When CuCd2GaS4 [Cm, No. 8] is calculated with LDA, the computed E_LUMO − E_HOMO is 0.017 eV. We ran r²SCAN+rVV10 on a neutral Li interstitial defect (Li_{i}) in TiSn2Pt2Se10 [P3m1, No. 156] (45-atom host supercell) and found that its computed E_LUMO − E_HOMO is 0.000 eV. We ran PBEsol on an In atom occupying a Hg lattice site (In_{Hg}) (site 1 of 3) in Cd2Hg5Te7 [I-4m2, No. 119] (1 of 10 replaced) and found that its computed E_LUMO − E_HOMO is 0.000 eV. We ran HISS on neutral Sn on the S site (Sn_{S}) (next to 1 Pb and 5 Sn) in PbSn4S5 [I4, No. 79] (30-atom host supercell) (remark: doubtful: the cells may differ in a second way, such as a distortion that only some of them made, so their differences needn't come from the stated change) and found that its computed E_LUMO − E_HOMO is 0.104 eV.